F-43m CuBr(110) on F-43m CdS(110) was studied in DFT-HSE06 (remark: not checked against measurements), where its valence-band offset (CuBr minus CdS) equals 1.10 eV and its conduction-band offset (CuBr minus CdS) equals 1.17 eV.
Within r2SCAN+rVV10, Co2MnSi(110) [Fm-3m]/Bi2Al4O9(010) [Pbam] (remark: this method failed a lab check: work of separation) is found to have a work of separation W_sep of 0.53 J m⁻².
Within r2SCAN+rVV10, cobalt(II) fluoride (100) [P42/mnm]/tellurium dioxide (100) [P41212] is found to have a work of separation W_sep of 0.31 J m⁻², a closest atomic contact across the interface of 2.11 angstrom and an interface dipole Δ of 1.23 eV.
Within r2SCAN+rVV10 with HSE06 band edges, the silver indium sulfide (101) [I-42d]/silicon nitride (11-20) [P63/m] interface is found to have a valence-band offset (AgInS2 minus Si3N4) of 2.12 eV and a conduction-band offset (AgInS2 minus Si3N4) of -2.21 eV.